Computed values

Crystal; Symmetry; Case; Functional; Remark; Result
Mg2HgSeTe2; I-4m2; +1.2% biaxial strain in the (001) plane; PET-MAD-S 1.6 (machine-learned potential); -; "total energy per atom referenced to zero strain 0.982 meV atom⁻¹; direction-averaged in-plane stress σ_ip (positive for tension) 0.405 GPa"
RbLuSe₂; R3̄m, No. 166; [112̄0]–[11̄00] shear strain: +6.75%; PW91; -; "total energy per atom referenced to zero strain 11.43 meV atom⁻¹; shear stress τ 1.815 GPa"
beta-quartz SiO₂; -; (112̄0) in-plane biaxial strain of +1%; non-SCC DFTB (tight binding); -; "total energy per atom referenced to zero strain 1.768 meV atom⁻¹; direction-averaged in-plane stress σ_ip (positive for tension) 2.187 GPa"
As₃Sb; Pm, No. 6; +1.6% [001] uniaxial strain; GGA-PBEsol; -; "total energy per atom referenced to zero strain 2.009 meV atom⁻¹; uniaxial stress σ (positive in tension) 1.701 GPa"
Fe₂Co₃Pt₃; P4̄m2, No. 115; (001) in-plane biaxial strain of +0.8%; CHGNet 0.3.0 (machine-learned potential); -; "total energy per atom referenced to zero strain 0.266 meV atom⁻¹; direction-averaged in-plane stress σ_ip (positive for tension) 0.373 GPa"
WN₂; P6̄m2, No. 187; uniaxially strained by +2% along [11̄00], zero transverse strain; r²SCAN; -; "total energy per atom referenced to zero strain 7.069 meV atom⁻¹; uniaxial stress σ (positive in tension) 11.65 GPa"
4H-Ge; P6₃/mmc, No. 194; (0001) in-plane biaxial strain of +3%; BLYP; -; "total energy per atom referenced to zero strain 16.32 meV atom⁻¹; direction-averaged in-plane stress σ_ip (positive for tension) 3.232 GPa"
HgZnS2; P3m1; +1.6% biaxial strain in the (0001) plane, other dimensions held; PET-OMAD-S+D3(BJ) (machine-learned potential); -; "total energy per atom referenced to zero strain 4.894 meV atom⁻¹; direction-averaged in-plane stress σ_ip (positive for tension) 2.218 GPa"
ilmenite MgSnO₃; -; +1.5% [0001] uniaxial strain; GGA-PBEsol; -; "total energy per atom referenced to zero strain 1.401 meV atom⁻¹; uniaxial stress σ (positive in tension) 2.924 GPa"
FeB-type TiSi; Pnma, No. 62; (001) in-plane biaxial strain of +3.6%; GGA-PBEsol; -; "total energy per atom referenced to zero strain 34.98 meV atom⁻¹; direction-averaged in-plane stress σ_ip (positive for tension) 10.15 GPa"
KLaSiS₄; P2₁/m, No. 11; (001) in-plane biaxial strain of -1.2%; r²SCAN; -; "total energy per atom referenced to zero strain 1.717 meV atom⁻¹; direction-averaged in-plane stress σ_ip (positive for tension) -0.832 GPa"
Na₄SiO₄; P1̄, No. 2; -3% [010] uniaxial strain; GGA-PBE; -; "total energy per atom referenced to zero strain 3.411 meV atom⁻¹; uniaxial stress σ (positive in tension) -2.720 GPa"
Si₅GeN₈; Cc, No. 9; under biaxial strain of +2% in the (001) plane, other dimensions fixed; GFN1-xTB (tight binding); -; "total energy per atom referenced to zero strain 11.35 meV atom⁻¹; direction-averaged in-plane stress σ_ip (positive for tension) 7.595 GPa"
ZrPtS₄; -; atomically thin sheet, uniaxial strain ε_xx = +1.6%, x ∥ shortest lattice vector; GGA-PBE; -; "total energy per atom referenced to zero strain 2.332 meV atom⁻¹; uniaxial stress (tension positive) 1.339 N/m"
ScZnInO₄; R3m, No. 160; under biaxial strain of +2.25% in the (112̄0) plane, other dimensions fixed; GGA-PBEsol; doubtful: two programs disagree under PBEsol; total energy per atom referenced to zero strain 11.98 meV atom⁻¹
Ba₂TiSnO₆; Amm2, No. 38; +1% [001] uniaxial strain; SevenNet-l3i5+D3(BJ) (machine-learned potential); -; "total energy per atom referenced to zero strain 0.798 meV atom⁻¹; uniaxial stress σ (positive in tension) 1.822 GPa"